First-principles data

thortveitite-type Zn2V2O7 (-1.5% biaxial strain in the (001) plane) was studied in HSEsol, where its calculated smallest direct gap equals 4.055 eV.